Calculated properties

Q: What does DFT-r2SCAN give for C1 Si1 in F-43m, No. 216 (in tension along [110], other stresses relaxed)?
A: The stiffness of the softest long-wavelength acoustic wave (at 22.5% tensile strain) is 22.0 GPa.

Task: estimate the DFT-HSE06 result for a nickel substitutional in Si-I (charge -2, spin 1, about C3v symmetry, nucleus: Si with 4 Si at 2.34 to 2.36 Å, 3.95 Å from the atom with the most spin, mean of 3 alike).
Answer: net spin on the atom (in its Voronoi cell) 0.002 electrons, net s spin on the atom (in its PAW sphere) -0.001 electrons, net p spin on the atom (in its PAW sphere) -0.003 electrons and net d spin on the atom (in its PAW sphere) 0.002 electrons

Task: estimate the HSE06 ΔSCF on r²SCAN+rVV10 geometries result for a surface Zn atom (bonded to 3 O, and to F of the adsorbate; 1.2 Å below the adsorbate-free surface's top heavy atom) beside reacted MoF6 (turned into F6MoO (with O from the slab, on In and Zn)) on amorphous InGaZnO4 with 6.9 OH per nm² (coverage 0.86 per nm²) (remark: its lab check passed, but had no case like this; one small patch, and a learned potential made the glass; the surface is metastable, as it has a lower form; its calibration, in a metal, may not carry over; other products may be lower).
Answer: core-level Zn 2p3/2 binding energy (from the vacuum level of the adsorbate-free surface, calibrated to one measured line) 1027.14 eV

Q: What does DFT-r2SCAN give for the vacancy-mediated Si self-diffusion jump in Hf2 Si1 in I4/mcm, No. 140 (2.59 Å jump with fractional vector 0, 0, -0.5) (remark: not checked against measurements)?
A: The energy barrier is 1.68 eV.

Q: What does harmonic transition-state theory on rev-vdW-DF2 give for the elementary step HCOOH* + * → CHOH* + O* on W(110) (remark: this method missed its lab check on barriers)?
A: The log10 of the forward rate constant in s⁻¹ (200 °C) is 9.8, the log10 of the forward rate constant in s⁻¹ (300 °C) is 10.4, the log10 of the forward rate constant in s⁻¹ (400 °C) is 10.8, the log10 of the backward rate constant in s⁻¹ (300 °C, per site at unit coverages) is -1.7 and the log10 of the reaction probability per collision from the gas (300 °C) is 0.0.

Task: estimate the r²SCAN+rVV10 result for a shorted capacitor of tetragonal (P4mm) PbTiO3 (001) between Rh(001) electrodes (17 cation planes thick, ending in TiO2, fcc Rh strained to fit the film, abrupt single-domain model) (remark: not checked against measurements).
Answer: lower principal strain of the electrode to fit the film (positive if tensile) 2.2 % and higher principal strain of the electrode to fit the film (positive if tensile) 2.2 %

Q: What does r²SCAN+rVV10 give for an isolated slab with 6 metal-atom layers built from bulk P42/nmc ZrO<sub>2</sub> in the (001) orientation (indexed on a 3.6 × 3.6 × 5.2 Å cell, with 1 × (O replaced by 2 Cl) on each face per 26 Å² cell) (remark: not checked against measurements; it may have no barrier to the lower form; only metastable)?
A: The effective coordination number in cation layer 1 (counted from the surface, mean of both faces) is 5.8, the effective coordination number in cation layer 2 (counted from the surface, mean of both faces) is 7.0 and the effective coordination number in cation layer 3 (counted from the surface, mean of both faces) is 6.9.

Q: What does RPBE//r²SCAN+rVV10 give for diethyl disulfide adsorbed on bare Ru(0001) (1.01 nm² cell) (remark: not checked against measurements)?
A: The molecular adsorption energy (negative if bound) is 0.57 eV.

Q: What does transition-state theory on HSE06-D3(BJ)//r²SCAN+rVV10 give for the reaction [C4H9O3P]H* + HfCl4 → [C4H9O3P]HfCl3* + HCl at a full inhibitor layer of butylphosphonic acid (bound by BuPO3H2 + OH* → PC4H10O3* + H2O; 5.4 per nm²) on amorphous Al2O3 with 7.2 OH per nm² (1.11 nm² cell, gas at 10 Pa) (remark: not checked against measurements; from a constrained structure, not a true saddle; one patch of a glass that a learned potential made; the reference layer relaxed to a lower form; the slab has a lower form; the top may be a constrained point on the way into the layer; with estimated vibrations)?
A: The Arrhenius activation energy of the reaction from the adsorbed state (250 °C) is 0.79 eV, the log10 of the rate constant of the reaction from the adsorbed state in s⁻¹ (250 °C) is 4.9 and the log10 of the reaction probability per collision (250 °C) is -8.0.

Task: estimate the PBE0-D3(BJ) result for the gas-phase reaction Sb(iPr)Cl2 → SbCl2 + iPr.
Answer: bond dissociation enthalpy at 298 K 216.0 kJ/mol and reaction entropy at 298 K and 1 bar 188 J/(mol K)

Task: estimate the RPBE-D3//r²SCAN+rVV10 result for CF<sub>3</sub> on partially silylated alpha-cristobalite SiO<sub>2</sub>(101) with 2.4 OSiMe3 and 2.4 OH per nm² (coverage 0.61 per nm², intact) (remark: not checked against measurements; one of several forms of this termination; at best metastable, as a reacted form is lower in r2SCAN+rVV10).
Answer: adsorption energy (negative if bound) -0.12 eV

Q: What does B2GP-PLYP-D3(BJ)//ωB97X-D3(BJ) give for the gas-phase dissociative electron attachment e⁻ + BiPh3 → BiPh2⁻ + Ph (remark: not checked against measurements)?
A: The thermochemical threshold energy at 0 K is 1.33 eV.